HSEsol gives ZrSHCl in #160 a computed energy gap of 2.93 eV.
DFT-PBEsol predicts that BaCu2AlS4 in #121 (remark: doubtful) has a phonon-limited in-plane resistivity ρ_ab at 300 K of 107.3 μΩ-cm, a phonon contribution to the c-axis resistivity at 300 K of 244.0 μΩ-cm, an electron-phonon interaction constant lambda of 0.672 and an electronic MFP λ_e (T = 300 K) of 2.781 nm.